Simulation summary

formula, symmetry, theory, result
Bi2FeSnO6, "P2_1/c, #14", r²SCAN+U, Neel temperature 10 K; mean field temperature 14 K; Curie Weiss temperature -18 K; magnon bandwidth 2.2 meV; fastest magnon speed 1.3 km/s; slowest magnon speed 0.70 km/s
K2PaU2S6, C2/m, r²SCAN+rVV10, formation energy -1.8 eV per atom
NiPt5Cu6, "Immm, #71", r²SCAN, net magnetic moment 0.1 μB per atom
C6H14Cl4N4, Pnnm, r²SCAN+rVV10, field gradient Vzz (N) 3.27 ×10²¹ V/m²; field gradient's asymmetry (N) 0.26; quadrupole coupling size (N) 1.62 MHz; highest NQR line (N) 1.32 MHz